{"formula": "isolated neutral Ne–Ba atom pair", "case": "lowest electronic state found, positive if the Ba end is positive", "xc": "scalar-relativistic r2SCAN", "dipole moment at R = 0.6 Å [D]": 3.97, "dipole moment at R = 0.7 Å [D]": 4.79, "dipole moment at R = 0.8 Å [D]": 4.33, "dipole moment at R = 0.9 Å [D]": 3.41, "dipole moment at R = 1 Å [D]": 2.38, "dipole moment at R = 1.1 Å [D]": 1.46}
{"formula": "gaseous GeH2(NHMe2)", "case": "name: (dimethylamine)dihydridogermanium", "xc": "ωB97M-V without VV10//ωB97X-D3(BJ)", "permanent dipole moment [D]": 4.78}
{"formula": "isolated neutral Pb–Bi atom pair", "case": "lowest electronic state found, positive if the Bi end is positive", "xc": "scalar-relativistic r2SCAN", "dipole moment at R = 1 Å [D]": -0.07, "dipole moment at R = 1.1 Å [D]": 0.21, "dipole moment at R = 1.2 Å [D]": 0.32, "dipole moment at R = 1.3 Å [D]": 0.29, "dipole moment at R = 1.4 Å [D]": 0.21, "dipole moment at R = 1.5 Å [D]": 0.11}
{"formula": "gaseous Sr(C5Me5)2", "xc": "PBE0-D3(BJ)", "permanent dipole moment [D]": 2.30, "HOMO level [eV]": -5.14, "calculated frontier orbital energy gap [eV]": 4.13, "ZPE [kJ/mol]": 1156.8, "absolute entropy at 298 K (standard state) [J/(mol K)]": 752, "calculated harmonic wavenumber of the strongest IR absorption band [cm⁻¹]": 3021}